Simulation summary

According to DFT (PBEsol), Ni-site Pt in Sn$_{4}$AgNi$_{2}$ (R-3m) (substitution level 1/8) has a density of states within about 0.4 eV of the Fermi level of 0.372 states/eV per atom.

At the DFT (r2SCAN) level, the neutral W vacancy in SnRh$_{6}$W (P4/mmm) (32-atom simulation cell) shows a density of states within about 0.4 eV of the Fermi level of 0.819 states/eV per atom.

At the rVV10 level, W-site Re (next to 1 S and 5 Se) in W$_{3}$TaS$_{3}$Se$_{5}$ (P1) (substitution level 1/6) shows a density of states within about 0.4 eV of the Fermi level of 0.318 states/eV per atom.

According to HSE12s, the neutral As vacancy (site 3 of 3) in AuPd$_{3}$La$_{2}$As$_{4}$ (P-4m2) (30-atom simulation cell) has a density of states within about 0.4 eV of the Fermi level of 0.316 states/eV per atom.

At the revTPSS level, AlTa$_{2}$C MAX phase shows a density of states within about 0.4 eV of the Fermi level of 0.303 states/eV per atom.

At the SOGGA level, Ag$_{4}$Au$_{7}$Pd (P-1) shows a density of states within about 0.4 eV of the Fermi level of 0.287 states/eV per atom.

According to DFT (r2SCAN), Pd-site Zn (site 2 of 3) in Pd$_{5}$Hf$_{3}$ (P4/mmm) (substitution level 1/20) has a density of states within about 0.4 eV of the Fermi level of 0.495 states/eV per atom.

At the HSE06+D3(BJ) level, Zr-site Sc (next to 6 S) in Zr$_{3}$S$_{3}$Se$_{2}$Te (P3m1) (substitution level 1/12) shows a density of states within about 0.4 eV of the Fermi level of 0.112 states/eV per atom.

At the hybrid DFT (HSE06) level, TiV6Mo5 (Cmmm) shows a density of states within about 0.4 eV of the Fermi level of 0.860 states/eV per atom.

According to WC, Al substituting for Co in CaCoGa4 (P21/m) (1 in 4) has a density of states within about 0.4 eV of the Fermi level of 0.424 states/eV per atom.

At the hybrid DFT (HSE06) level, WNbSe$_{3}$Te (P3m1) shows a density of states within about 0.4 eV of the Fermi level of 0.404 states/eV per atom.

According to DFT (PBEsol), Zr substituting for Ba in rhombohedral BaBiO3 (R-3) (1 in 8) has a density of states within about 0.4 eV of the Fermi level of 0.146 states/eV per atom.

At the r2SCAN+SOC level, Y4CuSeS2 (P2/m) shows a density of states within about 0.4 eV of the Fermi level of 0.502 states/eV per atom.

At the hybrid DFT (HSE06) level, Ca$_{5}$Sr$_{2}$Ba$_{5}$ (C2/m) shows a density of states within about 0.4 eV of the Fermi level of 1.218 states/eV per atom.

According to BEEF-vdW, the neutral Pd vacancy (14-fold site) in Pd$_{4}$V$_{3}$ (P6/mmm) (28-atom simulation cell) has a density of states within about 0.4 eV of the Fermi level of 1.016 states/eV per atom.

According to DFT (r2SCAN), neutral interstitial H in PtHf$_{10}$Sb$_{5}$ (C2) (32-atom simulation cell) has a density of states within about 0.4 eV of the Fermi level of 0.549 states/eV per atom.